Simulation summary

the reaction CH3CNCH3* → CH3NCCH2* + H* on Ru/Si-terminated CsCl-type RuSi(110) | harmonic transition-state theory on optB88-vdW//rev-vdW-DF2 (remark: the same calculation in rev-vdW-DF2 missed its lab check on barriers) | log10 k_fwd (s⁻¹) at 200 °C: 1.7 | log10 k_fwd (s⁻¹) at 300 °C: 3.3 | log10 k_fwd (s⁻¹) at 400 °C: 4.5 | log10(k_rev/s⁻¹) at 300 °C, per site at unit coverages: 8.8
the gas-phase reaction GaEt3 + NH3 → GaEt2(NH2) + C2H6 | ωB97M-V//PBE0-D3(BJ) (remark: not checked against measurements; the barrier from the reactants' complex may be much higher) | one-step enthalpic barrier at 298 K, measured from the isolated reactants: 68.3 kJ/mol | one-step Gibbs activation energy at 298 K and 1 bar with respect to the free reactants: 113 kJ/mol | one-step Gibbs activation energy at 500 K and 1 bar with respect to the free reactants: 143 kJ/mol | one-step Gibbs activation energy at 700 K and 1 bar with respect to the free reactants: 172 kJ/mol
polar orthorhombic (Pca21) ZrO2 with N on 6.25% of the anion sites and compensating vacancies on 3.12% of the O sites, stress-free, Zr32O58N4 cell, uniform polarization reversal through the tetragonal structure | HSE06 on r2SCAN+rVV10 geometries (remark: not checked against measurements; the polar phase is strongly distorted; a more distorted form of the stress-free polar phase is lower; the reversed state isn't stable) | barrier toward the tetragonal phase: 12.2 meV per formula unit
elementary step SiHI₃* + * → SiI₃* + H* on CoSi₂(111) with Si termination | RPBE//rev-vdW-DF2 (remark: the saddle is mainly another motion than the bond's breaking) | transition-state level on the energy profile, with the gas-phase reactant as zero: 0.75 eV